DFT results

crystal	symmetry	system	method	result	lab value
In2O5Ti	No. 62	-	r²SCAN	total magnetic moment per atom 0.00 μB/atom	-
Y3Ir3Al	Cmcm	elements: metals	r²SCAN	ΔE for the lowest-energy site swap of two unlike atoms 1.75 eV	-
Mg3O4Zn	No. 139	-	HSE	HSE06 conduction-band complexity factor 1; HSE06 electron effective mass along the lightest direction 0.33 mₑ; HSE06 electron effective mass along the heaviest direction 0.35 mₑ; assured electron complexity factor (HSE06) 1; assured DOS mass m_d* for electrons from HSE06 0.33 mₑ; minimum vertical separation between the two lowest conduction bands near the CBM (HSE06, up to 5 eV) 4.69 eV	-
FGeLiO2	No. 62	-	r2SCAN+rVV10	atomic volume 8.8 A^3/atom	-
AgCuZnSiS4	I-4	(112) surface	r²SCAN	surface energy γ 0.55 J m⁻²	-
zinc blende CdTe	-	-	r²SCAN	high-frequency dielectric constant ε_∞ (r2SCAN) 7.47	electronic permittivity = 7.2 (cubic)
Al5Mn7Ni8	No. 123	-	r²SCAN	formation enthalpy -0.41 eV atom⁻¹	-
KTl6MoP8O16F16	C2/m	-	r2SCAN+rVV10	formation enthalpy -2.25 eV atom⁻¹	-
As2O9V3	No. 100	-	r2SCAN+U	atomic volume 13.1 A^3/atom	-
MgO2Zn	No. 65	-	r2SCAN+rVV10	theoretical density 4.13 g/cc; signed distance to the hull of all other phases (positive above) 100 meV per atom; cohesion energy 4.54 eV atom⁻¹	-
BeIn2O4	Pnma	-	HSE	theoretical band gap 3.57 eV	-
MoO4Ta	No. 13	-	HSE	theoretical min. direct gap 2.73 eV; theoretical density 8.10 g/cc	-